With r²SCAN+rVV10, we obtain for Tl3TmBi2Te6 (No. 12) (remark: 4f levels left out) a bandgap calculated with spin–orbit coupling (SOC) of 0.16 eV and a computed lowest direct bandgap including spin-orbit interaction of 0.55 eV.
With r²SCAN, we obtain for Ba2IrF8 (C2/m) a bandgap calculated with spin–orbit coupling (SOC) of 0.87 eV.